First-principles data

DFT (LDA) run on MnGeN2 (P3m1) (remark: not the ground state) finished: DOS near EF (about ±0.2 eV) = 0.516 states/eV per atom, mean carrier speed at the Fermi energy = 2.388 10⁵ m/s, DOS spin polarization near EF = -53.33 %, largest local magnetic moment (spin contribution) = 2.016 μ_B; vs observed: MnGeN2 (phase not stated): ordered moment 4.8 μB (for Mn, 4.2 K)